Calculated properties

clean (110) facet of Mo, reaction Mo(C6H6)2 → C12H11Mo* + H* (by C-H scission) at a full inhibitor layer of (dimethylamino)trimethylsilane (bound by SiMe3(NMe2) → SiC5H14N* + ½ H2; 2.0 per nm²), slab cell with a surface area of 1.54 nm² | r2SCAN+rVV10 (remark: not checked against measurements; an unconfirmed saddle; the inhibitors move aside, over an unknown barrier) | barrier height measured from the adsorbed state: 1.03 eV